DFT results

Formula	Symmetry	System	Functional	Theoretical lowest direct band-gap energy E_dir [eV]
BiS₃Sc	R3c	biaxial ε∥ = +1%, (0001) plane	B3LYP	2.933